First-principles data

atomic W adlayer on tungsten (110), supercell area of 1.14 nm² | r2SCAN+rVV10//rev-vdW-DF2 (remark: not checked against measurements; a forced packing, past saturation) | mean formation energy per adsorbate (15.8 per nm², against W(s)) 0.64 eV
Br⁻ + VBr⁺ ion-pair channel of gas-phase VBr2 under electron impact | PBE0-D3(BJ)//ωB97X-D3(BJ) (remark: not checked against measurements) | thermochemical threshold energy at 0 K 8.24 eV
boron-doped silicon (Fd-3m) with a substitutional dopant concentration of 3.9×10²⁰ cm⁻³ (0.781 at.%), periodically doped with neutral impurities, r2SCAN cell parameters from before doping, excluding SOC | r2SCAN (remark: not checked against measurements) | number of free holes per dopant 1
H_i near the a-HfO2/a-SiO2 interface, amorphous SiO2 layer, 2.1 Å away from interface 1, bonded to 1 oxygen when the charge is +1, and to 1 hafnium and 1 silicon when it is -1 | r2SCAN (remark: one site in one model; shallow levels aren't counted; its depth differs with its charge) | stable charge with the Fermi level at the VBM of amorphous HfO2 1 e | stable charge with the Fermi level at the CBM of amorphous HfO2 -1 e
clean Si(001)-(2×1) under −3.0% biaxial strain, reaction 2 Sb (top layer) → Sb2(g) + a dimer vacancy (desorption of a group V dimer) at the two atoms of one dimer (bare Sb and bare Sb), 2.22 nm² supercell | r2SCAN+rVV10 (remark: a structure isn't fully relaxed; its electronic state is in doubt) | zero-point correction to the reaction energy (to the separated products) -0.09 eV
clean Ge(001)-2x1, reaction As2(g) → As2* (adsorption of a growth species), 2.56 nm² supercell | HSE06-D3(BJ)//r2SCAN+rVV10 (remark: not checked against measurements) | adsorption energy (negative if bound) -3.11 eV
non-crystalline In-Ga oxide of metal composition In:Ga = 1:1, In atom (bonded to 4 O; 3.15 Å from the defect) at an O vacancy (charge 0; the missing O was bonded to 3 In and 1 Ga; nearest metals Ga at 1.7 Å, In at 2.0 Å, In at 2.5 Å, In at 2.7 Å and In at 3.2 Å) | r2SCAN (remark: not checked against measurements; a learned potential made the glass; it may ionize in a larger cell; with the core hole its sign may differ) | initial-state In 1s binding-energy shift (relative to its element's mean in the defect-free film) 0.27 eV | initial-state In 1s binding-energy shift (relative to the same atom without the defect) 0.04 eV
layered hexagonal GaN doped with 4.17 cat% B, held flat, film constrained in plane to the (0001) net of the wurtzite phase, equibiaxial strain +2%, alloy modeled by one Ga46B2N48 SQS | HSE06 on r2SCAN+rVV10 geometries (remark: this method missed its lab check) | calculated band gap (counting any defect levels) 3.11 eV
a shorted capacitor of wurtzite Al0.67Sc0.33N (0001) between Pt(110) electrodes, 8 cation planes thick, ordered alloy with zigzag chains of the rarer cation, fcc Pt strained to fit the film, abrupt single-domain model | HSE06 band edges on the r2SCAN+rVV10 line-up (remark: this method missed its lab check; the electrode is strained by up to 6.5%) | electron barrier (interface that the polarization points away from) 2.31 eV | electron barrier (interface that the polarization points toward) 2.15 eV | hole barrier (interface that the polarization points away from) 1.81 eV | hole barrier (interface that the polarization points toward) 1.97 eV
gas-phase dissociation ZnHMe → ZnMe + H | PBE0-D3(BJ)//ωB97X-D3(BJ) (remark: not checked against measurements) | bond dissociation energy at 0 K 3.23 eV
AlBrCl adspecies on the Al termination of Al3Ta(110) | RPBE//rev-vdW-DF2 (remark: the same calculation in rev-vdW-DF2 missed its lab check) | formation energy (against Al(s), HBr(g), HCl(g) and H2(g)) -2.67 eV
amorphous In-Ga-Zn oxide (In:Ga:Zn = 3:1:1), O atom (bonded to 3 In and 1 Ga; 3.62 Å from the defect) at interstitial H (charge -1; as a hydroxyl; nearest metals In at 2.5 Å, Zn at 2.7 Å, In at 2.7 Å, In at 2.8 Å and Zn at 3.1 Å) | r2SCAN (remark: such values missed their lab check; a learned potential made the glass; it may ionize in a larger cell; metals trap two of the electrons, and in HSE06 such forms are almost never as stable as charge +1) | quadrupole coupling C_Q of ¹⁷O -3.60 MHz | field-gradient asymmetry η 0.64
bare Ru(0001), MoO2Cl2 adsorbed on a full inhibitor layer of aniline (bound by aniline → C6H6N* + ½ H2; 1.9 per nm²), less one molecule per cell,, 1.57 nm² cell | optB88-vdW//r2SCAN+rVV10 (remark: not checked against measurements) | molecular adsorption energy (negative if bound) -2.60 eV
free-standing (011) slab of polar orthorhombic (Pca21) HfO2 with 8 cation layers, polar axis [001], H2O-covered surfaces (1 H2O/37 Å² each) | PBEsol on r2SCAN+rVV10 geometries (remark: not checked against measurements; sensitive to the arrangement of H) | vacuum level at the polarization's positive face minus that at its negative face -2.18 eV
Hf_Si in WSi2(112) (tetragonal phase, Si termination, depth 4.4 Å) | rev-vdW-DF2 | height of Hf above the clean surface's top atoms -3.97 Å | displacement of Hf from the lattice site 0.44 Å | distance from Hf to the nearest W 2.60 Å | distance from Hf to the nearest Si 2.67 Å | Bader charge of Hf 1.21 e | largest displacement of a host atom 0.47 Å
AlN:Ca,Si (8.33 and 8.33 cat%, respectively), layered hexagonal structure with the layers fixed flat, film constrained in plane to the (0001) net of the wurtzite phase, equibiaxial strain +3%, alloy modeled by one Al40Ca4Si4N48 SQS | HSE06 on r2SCAN+rVV10 geometries (remark: not checked against measurements) | energy relative to the wurtzite film 252.5 meV per formula unit
zinc blende ZnO with Cd on 8.33% of the cation sites, stress-free, one quasi-random Zn44Cd4O48 cell | LDA (remark: not checked against measurements) | energy relative to the wurtzite phase 13.1 meV per formula unit
clean Mo(110), O atom (bonded to H and C, and to Mo of the surface) of intact adsorbed MeOH, surface coverage 0.89 nm⁻² | RPBE ΔSCF on r2SCAN+rVV10 geometries (remark: not checked against measurements; at best metastable, as a reacted form is lower) | core-level O 1s binding-energy shift (relative to O bonded to H and C in gaseous MeOH, after adding the adsorbate-free surface's work function) -1.18 eV
TiAlN2 [I41/amd], Pt diffusion by exchange with a vacancy, ordered-alloy cell, substitutional defect at N as a complex with a N monovacancy | r2SCAN | Bader charge of Pt (in the lowest state) -2.27 e | magnetic moment of Pt (in the lowest state) 0.0 μB | relaxation volume (in the lowest state) 17.6 Å³ | shortest Pt-Al distance (in the lowest state) 2.20 Å | shortest Pt-Ti distance (in the lowest state) 2.33 Å | shortest Pt-N distance (in the lowest state) 2.80 Å
gaseous AsFCl2, name: dichlorofluoroarsine | ωB97M-V//ωB97X-D3(BJ) | change in the cation's energy on relaxing from the neutral's geometry -0.39 eV
aqueous cleavage of the Ge-F bond of Ge(OH)3-F by H2O2 (keeping its O-O bond), 3 additional explicit water molecules, 1 M etchant, associative mechanism | r2SCAN-D4/SMD//B3LYP-D4 (remark: this method missed its lab check; in ωB97M-V/SMD it lies below a neighboring minimum, so is no barrier from that side) | Gibbs energy of the second transition state relative to the separated reactants (H transfer, 25 °C) 9.6 kJ/mol
cleavage of chlorine from surface-bound TaCl5, with TaCl4 and Cl both staying adsorbed, on TaSi2(10-12) terminated by silicon | rev-vdW-DF2 (remark: this method missed its lab check) | activation barrier from the adsorbed reactant 0.28 eV | energy of the transition state relative to the gas-phase reactant -1.53 eV
TaN [P-6m2], randomly distributed N vacancies, concentration 12% on the nitrogen sublattice, 5.9 per 100 sites overall | PBEsol | density of states at the Fermi level 0.21 states/(eV atom)
amorphous SiO2 with 4.1 OH/nm², gain peak (mostly the O-H stretch of weakly hydrogen-bonded OH bonded to Si) in the infrared difference spectrum (after less before, reacting groups only, field normal to the surface, 20 cm-1 line width) of the step O-H* + Si(nPr)Cl3 → O-Si(nPr)Cl2* + HCl, 1.5 nm² surface cell | r2SCAN+rVV10 (remark: such values missed their lab check in r2SCAN+rVV10; one small patch, and a learned potential made the glass; the product may have lower forms) | harmonic wavenumber 3671 cm-1